Calculated properties

Task: estimate the MS1 result for Mg6TiO8 [Fm-3m] (+1.5% uniaxial strain along [001], other dimensions held).
Answer: calculated smallest valence-to-conduction band gap at the same k-point 4.259 eV

Q: What does DFT-PBEsol give for ordered CsNa0.5Li0.5Te0.25Se0.75 [Fmm2] (at 6 GPa)?
A: The calculated smallest valence-to-conduction band gap at the same k-point is 2.030 eV.

Q: What does DFT-HSE06 give for ordered Cd0.125Zn0.875Se0.25Te0.75 [Pmm2] (+1.6% biaxial strain in the (010) plane)?
A: The calculated smallest valence-to-conduction band gap at the same k-point is 1.756 eV.

Task: estimate the DFT-HSE06 result for ordered Cs0.5Na0.5AgTe [P-3m1].
Answer: calculated smallest valence-to-conduction band gap at the same k-point 1.351 eV